First-principles data

1. Hf1 O4 Si1 (I4$_1$/amd, tetragonal), In diffusing interstitially, path: the lowest for long-range travel along one line, charge +3: DFT-PBEsol (remark: not checked against measurements) E$_m$ 0.27 eV
2. Hf2Si (I4/mcm), Si vacancy: DFT-r2SCAN (remark: this method missed its lab check on diffusion in compounds) activation energy for migration along [001] 1.68 eV, c-axis diffusion activation energy Q, E$_f$ + E$_m$, stoichiometric composition at 300 °C 4.38 eV
3. Al1 Ni1 (Pm$\bar{3}$m, cubic), vacancy-mediated migration of Ga, Ni-site substitutional–vacancy pair, vacancy also on the Ni site: RPBE on r²SCAN geometries (remark: not checked against measurements; an upper bound; activation energies built on it missed their lab check) E$_m$ (3D) 2.48 eV, highest transition-state energy among the impurity hops, referenced to the ground-state impurity–vacancy complex 0.98 eV
4. 3C-GaP, N diffusing interstitially, path: the lowest for long-range travel, charge -1: DFT-PBEsol (remark: not checked against measurements) E$_m$ 1.64 eV, activation volume for migration (positive when the barrier increases with pressure) 1.5 Å^3, strain derivative of the migration barrier for biaxial strain in the (001) plane (tensile positive), minimum over orientations -29 meV/%, maximum ∂E$_m$/∂ε$_{biax}$ over orientations, (001) plane, tensile strain positive 32 meV/%, minimum strain derivative of the migration barrier over orientations, uniaxial stress along [110] (tensile strain positive) -23 meV/%, upper limit over orientations of the slope of hopping barrier versus tensile strain, uniaxial loading along [110] 54 meV/%